First-principles data

DFT (r2SCAN) predicts that tetragonal CaTiVCoCu [P4/nmm] has a magnetic moment of 0.00 μB per atom. DFT (r2SCAN) predicts that tetragonal Ti2WIn [P4/mmm] has a magnetic moment of 0.00 μB per atom.